Calculations on alpha-PbO2-type TiO₂ (+2.4% (010) biaxial strain) with PBEsol yield a maximum first-shell bond length around titanium of 2.076 angstrom and a strain perpendicular to the (010) plane of -2.301 %.